First-principles data

tetragonal Ag3As8Ba4Cu4Li [I-42m] by MS0 (remark: doubtful: it includes the strain energy of another functional's geometry) → ΔE_mix vs. P4/nmm BaAgCuAs2 and P4/nmm BaLiCuAs2 -7.802 meV/atom